Calculated properties

Calculations on RbLaS2 (R-3m) with HSEsol yield a formation enthalpy of -1.81 eV/atom.
With r2SCAN meta-GGA, we obtain for Th2VS5 (Pbam) a formation enthalpy of -1.96 eV/atom.
Calculations on La2MgFeO6 (I4/m) with DFT (PBE) yield a formation enthalpy of -2.66 eV/atom.
With r2SCAN meta-GGA, we obtain for Ca2BN2(N3) (P2/m) a formation enthalpy of -0.79 eV/atom.
With r2SCAN meta-GGA, we obtain for Sr3Rh2O7 (I4/mmm) a formation enthalpy of -2.03 eV/atom.
Calculations on GdPtCu4 (F-43m) with r2SCAN+rVV10 yield a formation enthalpy of -0.39 eV/atom.
Calculations on Ti4FeSi3 (I4/mcm) with r2SCAN meta-GGA yield a formation enthalpy of -0.73 eV/atom.
With r2SCAN+rVV10, we obtain for Ta2NS2 (R-3m) a formation enthalpy of -1.21 eV/atom.
With r2SCAN meta-GGA, we obtain for Nb2BN (Cmcm) a formation enthalpy of -1.06 eV/atom.
With DFT (PBE), we obtain for AgMgVF6 (Imma) a formation enthalpy of -2.65 eV/atom.
With r2SCAN meta-GGA, we obtain for NaCa2GdS4 (I4/mmm) a formation enthalpy of -2.27 eV/atom.
With r2SCAN+rVV10, we obtain for TaO2F (P3121) a formation enthalpy of -3.29 eV/atom.
With r2SCAN meta-GGA, we obtain for TlPdF3 (Fd-3m) a formation enthalpy of -1.58 eV/atom.
With r2SCAN meta-GGA, we obtain for Ba2IrPt2B2 (C2/m) a formation enthalpy of -0.58 eV/atom.
With r2SCAN meta-GGA, we obtain for FeAlF6 (Fm-3m) a formation enthalpy of -3.21 eV/atom.
Calculations on LiAs2O3Cl (P6mm) with r2SCAN+rVV10 yield a formation enthalpy of -1.50 eV/atom.